Calculations on Mn5FeC2 in Pmn21 with MACE-MPA-0 (machine-learned potential) yield a K0 of 224 GPa.
Calculations on Ti4CoAg in P4/mmm with PBEsol yield a K0 of 140 GPa.
With MACE-MPA-0 (machine-learned potential), we obtain for TiNbAl in P63/mmc a K0 of 164 GPa.
With PET-OMAD-S (machine-learned potential), we obtain for Ba2Sr4N3H3 in C2/m a K0 of 31 GPa.